DFT results

Compound & Space group & System & Functional & Result \\
\hline
M-type GdTaO$_{4}$ & - & (010) slab, 16.5-Å-thick slab & PBEsol & electron affinity 4.48 eV \\
tetragonal TaPt$_{6}$Ga & No. 123 & neutral Ta antisite on the Ga site (Ta$_{Ga}$), relative to the pure elements, supercell of 32 atoms & PBEsol & defect formation energy 0.08 eV \\